Formula, Space group, System, Theory, Remark, ²⁹Si isotropic hf coupling (Axx + Ayy + Azz)/3 [MHz], Silicon-29 dipolar hyperfine coupling constant (A∥ − A_iso)/2 [MHz]
diamond cubic Si, Fd3̄m, "Cr interstitial, charge +1, spin 5/2, about Td symmetry, nucleus: Si with 4 Si at 2.35 to 2.36 Å, 4.53 Å from the atom with the most spin, mean of 12 alike", DD-PBE0 on HSE06 geometries, the isotropic part lacks core polarization, -2.64, -0.20
β-Si₃N₄, -, "complex of a Ti-for-Si substitution and the H interstitial, charge -2, spin 1/2, about Cs symmetry, nucleus: Si with 4 N at 1.63 to 1.76 Å, 3.02 Å from the atom with the most spin, mean of 2 alike", r²SCAN on HSE06 geometries, the isotropic part lacks core polarization, -2.60, 0.75
4H-SiC, -, "complex of a Si-on-C antisite and a C vacancy defect, 4H polytype, charge +1, spin 1/2, on the quasi-cubic site of C and the quasi-cubic site of C, about C1 symmetry, nucleus: Si with 3 C at 1.87 to 1.92 Å and 1 Si at 2.56 Å, 3.3 Å from the atom with the most spin", r²SCAN on HSE06 geometries, the isotropic part lacks core polarization, -39.8, -6.90